Simulation summary

At the GGA-PBE level, ordered InP₀.₅As₀.₅ [I4̄2d, no. 122] (remark: without LO-TO splitting) shows a highest optical phonon frequency at Γ of 301 cm^-1.

At the GGA-PBEsol level, AlO₃Sc [R3c, no. 161] (remark: without LO-TO splitting) shows a highest optical phonon frequency at Γ of 703 cm^-1.